Q: What does PBEsol give for Si: silicon with 3 H added, structure 3f6948?
A: The energy relative to the initial configuration is 0.30 eV.